Simulation summary

α-cristobalite SiO2(101) with 4.9 single silanols per nm², reaction O-Ni(iPr-amd)* + H2S → O-Ni(SH)* + HiPr-amd (co-reactant's ligand exchange; following O-H* + Ni(iPr-amd)2 → O-Ni(iPr-amd)* + HiPr-amd; the grafted Ni is bonded to one O and one OH of the surface; iPr-amd = N,N'-diisopropylacetamidinato), 1.63 nm² cell | transition-state theory on ωB97M-V//r2SCAN+rVV10 (remark: r2SCAN+rVV10 missed its lab check on barriers; a lower path may exist; a spin crossing wasn't calculated; the reference surface isn't in its lowest form; the reference surface relaxed to a lower form) | log rate (base 10, s⁻¹ per free site) with the gas at 1 Torr as the initial state, at 100 °C -6.2 | log rate (base 10, s⁻¹ per free site) with the gas at 1 Torr as the initial state, at 200 °C -4.6 | log rate (base 10, s⁻¹ per free site) with the gas at 1 Torr as the initial state, at 300 °C -3.6 | log rate (base 10, s⁻¹ per free site) with the gas at 1 Torr as the initial state, at 400 °C -2.8 | common logarithm of the rate constant in s⁻¹ for the adsorbed reactant to cross the barrier at 100 °C 1.3 | common logarithm of the rate constant in s⁻¹ for the adsorbed reactant to cross the barrier at 200 °C 3.7
monoclinic HfO2, Sr substitutional on Hf next to a W substitutional on Hf (SrHf–WHf), charge -1, spin 1/2, about C1 symmetry, nucleus: Sr with 7 O at 2.28 to 2.46 Å, part of the defect, 3.32 Å from the atom with the most spin | r2SCAN on HSE06 geometries (remark: the isotropic part lacks core polarization) | isotropic ⁸⁷Sr hyperfine coupling constant -1.95 MHz | axial hyperfine constant b(⁸⁷Sr) (with A∥ = a + 2b) -0.22 MHz